Simulation summary

DFT (r2SCAN) run on Cu2IBr [C2/m] finished: E_form = -0.3 eV per atom
DFT (r2SCAN) run on Ca3Ti2VN6 [P21/m] finished: E_form = -1.5 eV per atom
DFT (r2SCAN) run on CrGa4Ge [C2/m] finished: E_form = 0.0 eV per atom
r²SCAN+U run on manganese orthotitanate [Imma] finished: E_form = -2.6 eV per atom [measured: Mn2TiO4 (phase not stated): formation enthalpy -1750 kJ/mol (298 K)]
r²SCAN+rVV10 run on CuSn3As5 [C2/c] finished: E_form = 0.0 eV per atom
r²SCAN+rVV10 run on Hg2Te [P3m1] finished: E_form = 0.0 eV per atom
r²SCAN+U run on LiMnMoO4F [Cc] finished: E_form = -2.3 eV per atom
DFT (r2SCAN) run on SrAu4S3 [C2/m] finished: E_form = -0.6 eV per atom
DFT (r2SCAN) run on Cs2BeO2 [I4/mmm] finished: E_form = -1.9 eV per atom
r²SCAN+rVV10 run on Sc3Se5 [P-1] finished: E_form = -1.8 eV per atom
DFT (r2SCAN) run on SrAgNbO4 [Pmc2_1] finished: E_form = -2.5 eV per atom
r²SCAN+rVV10 run on Ga3S4 [Cc] finished: E_form = -0.8 eV per atom